r²SCAN run on orthorhombic Hf0.5Zr0.5O2 between W(001) electrodes, W atom (bonded to 1 O at 2.25 Å, 8 W at 2.60 to 3.35 Å and 1 Hf at 3.37 Å; in the electrode's outer plane that the polarization points towards) in a stack (remark: one small model of the interface) finished: tungsten net charge from Bader partitioning of the ground-state density = -0.11 e
r2SCAN on r2SCAN+rVV10 geometries run on adsorbate-free W(110), surface W atom (bonded to H and 10 W, and to C and Al of the adsorbate; 0.1 Å above the adsorbate-free surface's top heavy atom) beside reacted AlEt3 (split into C2H5Al (on W) and 2 × C2H5 (on W)), coverage 0.88 per nm² (remark: other products may be lower) finished: atoms-in-molecules (AIM) charge on W in the ground state = 0.12 e, W Bader charge (core-hole state, incl. hole charge) = -0.49 e
r²SCAN run on Cu in Fm-3m, W_Cu at the unstable stacking fault along the 1/2[1-10] slip path on (110) finished: Bader charge of W at the site nearest the fault plane = 0.62 e, nearest-neighbor distance of W on the site nearest the fault plane = 2.415 Å, tungsten Bader net charge away from the fault (bulk-like site) = 0.58 e, distance between W and its closest neighboring atom, far from the fault = 2.562 Å, relaxation volume Ω_rel in the bulk-like region distant from the fault = 5.7 Å3
r²SCAN run on 2H-WSe2 in P63/mmc, Cl on Se's site, 2H polytype, at the measured lattice, charge +1 finished: W Bader charge averaged over 3 atoms located 2.5 Å from the center of the defect = 1.11 e, Se Bader charge (one atom, 3.2 Å from the defect center) = -0.52 e, Se Bader charge averaged over 6 atoms located 3.3 Å from the center of the defect = -0.53 e, Se Bader charge averaged over 3 atoms located 3.8 Å from the center of the defect = -0.55 e, W Bader charge averaged over 2 atoms located 4.1 Å from the center of the defect = 1.08 e, Se Bader charge averaged over 4 atoms located 4.6 Å from the center of the defect = -0.51 e